First-principles data

At the PBEsol level, the Vac_Pt^{0} defect (next to 3 Mo and 9 Pt) in MoPt5 in P-62m, hexagonal (supercell of 36 atoms, under platinum-rich conditions) shows a ΔEf of 1.54 eV. According to r2SCAN, the Vac_Si^{0} defect in cubic BaSi2 (supercell of 48 atoms, under barium-rich conditions) has a ΔEf of 0.38 eV.